Within r²SCAN molecular dynamics, one impact of a neutral 8 eV He atom on bare W(100) (incident along the normal, on a line that passes 0.93 Å from W at the top and 1.44 Å from W 1.5 Å below the top, slab at 0 K, depths below the host's highest atom, negative above it) (remark: one trajectory, not a mean) is found to have a gain in potential energy (at 0.7 fs) of 0.03 eV, a gain in potential energy (at 4 fs) of 0.10 eV, a gain in potential energy (at 7.3 fs) of 0.28 eV, a gain in potential energy (at 10.7 fs) of 1.07 eV, a gain in potential energy (at 14.7 fs) of 4.87 eV and a gain in potential energy (at 15.4 fs) of 4.49 eV.

MoOF4 adsorbed on clean Ru(0001) (1.01 nm² supercell) was studied in transition-state theory on r²SCAN+rVV10 (remark: the adsorbed molecule has a nearly broken bond), where its Arrhenius activation energy of molecular desorption (250 °C) equals 2.39 eV, its log10 of the prefactor of molecular desorption in s⁻¹ (250 °C) equals 17.6, its log10 of the rate constant of molecular desorption in s⁻¹ (150 °C) equals -10.9, its log10 of the rate constant of molecular desorption in s⁻¹ (250 °C) equals -5.4, its log10 of the rate constant of molecular desorption in s⁻¹ (350 °C) equals -1.7 and its log10 of the rate constant of molecular desorption in s⁻¹ (450 °C) equals 0.9.

An In atom (bonded to 5 O; to 6 O without the defect; 2.42 Å from the defect) at an O vacancy (charge 0; the missing O was bonded to 3 In; nearest metals In at 1.9 Å, In at 2.1 Å, In at 2.4 Å, Ga at 3.3 Å and Ga at 3.6 Å) in InGaZnO4 in a low-density amorphous state at 4.75 g/cm³ was studied in HSE06 on r²SCAN geometries (remark: such values missed their lab check, which had only other elements; a learned potential made the glass), where its quadrupole coupling C_Q of ¹¹⁵In equals 215 MHz.

Within rev-vdW-DF2, the reaction Ti(NH2)Br* + H* → Ti(NH2)* + HBr* on the N/Ti-terminated TiN(100) surface (remark: this method missed its lab check; freeing the products takes more than this barrier; a lower minimum lies just before the saddle; a reactant or product has no intact minimum) is found to have an activation barrier from the separately adsorbed reactants of 2.78 eV.

Within rev-vdW-DF2, an ordered monolayer of the thiol C12H26S (R-SH → RS* + H*, R = dodecyl, H* on a surface anion) on clean GaN(10-10) (molecular coverage 3.04 nm⁻², 1 per periodic cell) (remark: this kind of calculation missed its lab check; such tilts were far too large) is found to have a tilt of the tails from the surface normal of 58 degrees.

The reaction Si-H* + HfCp(OMe)3 → Si-OMe* + HfH(C5H5)(OMe)2 (HfCp(OMe)3 = (cyclopentadienyl)trimethoxohafnium) on 2×1-reconstructed Si(100) with both atoms of each dimer terminated by one H apiece (1.18 nm² supercell, gas pressure 10 Pa) was studied in transition-state theory on HSE06-D3(BJ)//r²SCAN+rVV10 (remark: r2SCAN+rVV10 missed its lab check on sticking probabilities; the saddle covers only part of the step), where its Arrhenius activation energy of the reaction from the adsorbed state (250 °C) equals 0.70 eV, its log10 of the rate constant of the reaction from the adsorbed state in s⁻¹ (250 °C) equals 4.7, its log10 of the reverse rate constant in s⁻¹ (250 °C) equals 9.6 and its log10 of the reaction probability per collision (250 °C) equals -9.0.

An O atom (bonded to 2 In and 1 Zn; to 2 In and 2 Zn without the defect; 1.61 Å from the defect) at interstitial H (charge +1; as a hydroxyl; nearest metals Zn at 2.4 Å, Zn at 2.4 Å, In at 2.5 Å, Zn at 2.8 Å and In at 2.9 Å) in non-crystalline In–Ga–Zn oxide with [In]:[Ga]:[Zn] = 5:1:6 was studied in r²SCAN (remark: not checked against measurements; a learned potential made the glass; without the cell's charged background, about 0.2 eV higher per unit of positive charge; with the core hole its sign may differ), where its initial-state O 1s binding-energy shift (relative to its element's mean in the defect-free film) equals 0.04 eV and its initial-state O 1s binding-energy shift (relative to the same atom without the defect) equals -0.01 eV.

Within B3LYP-D4/C-PCM, the first transition state in the aqueous cleavage of the Si-O bond of Si(OSiH3)(OH)2-OSiH3 (a cluster model of SiO2) by OH⁻ (3 further explicit waters, etchant at 1 mol/L, associative path; at this point: Si-O forms and H transfer) is found to have a Si-O distance (bond to the leaving group) of 1.673 Å, a magnitude of the imaginary frequency of 169 cm-1, a Si-O distance (forming bond) of 2.428 Å and an angle between the forming bond and the bond to the leaving group of 177 degrees.